crystal	space group	method	remark	energy of mixing from Mg2BiSbN4 and Zn2BiSbN4 in the Pmn21 structure [meV/atom]
Mg3ZnBi2Sb2N8	P1	DFT-LDA	doubtful: it includes the strain energy of another functional's geometry	2.262